Computed values

According to r2SCAN, a H–F defect pair (H_i–F_O) in α-Al2O3 (R-3c) (q = 0) has a Bader charge on a single Al atom at 4.7 Å from the defect centre of 2.51 e.